{"formula": "orthorhombic BiO(IO3)", "sg": "Pca21", "xc": "optB86b-vdW", "theoretical minimum direct energy gap [eV]": 2.49}
{"formula": "B1 KBr", "case": "on the r2SCAN+rVV10 structure", "experimental value": "band gap = 7.5 eV (rock-salt, approximate)", "xc": "an optimally tuned hybrid with spin-orbit coupling", "theoretical minimum direct energy gap [eV]": 7.84}